DFT results

* Fe-Rh-Al compound FeRh<sub>2</sub>Al<sub>8</sub> in Immm, orthorhombic, (001) face, 16.0 Å film: PBEsol (remark: not the ground state) E<sub>surf</sub> 1.81 J/m^2
* titanium nickel silicide (TiNi<sub>2</sub>Si<sub>6</sub>) in P-3m1, trigonal, hafnium substitutional on titanium, 1 in 4: HSE06 DOS within ~0.4 eV of E<sub>F</sub> 0.282 states/eV per atom
* Au12AgZn3 in P4/mmm, neutral Au interstitial, 32-atom cell, from the pure elements: r²SCAN+rVV10 formation enthalpy 2.57 eV
* calcium vanadium boride (CaVB<sub>4</sub>) in P6/mmm, hexagonal, (11-20) face, 9.1 Å film: r2SCAN mean nearest-neighbour distance 1.993 Å, z<sub>max</sub> − z<sub>min</sub> of the slab's atomic positions 8.693 Å, shortest interatomic distance 1.675 Å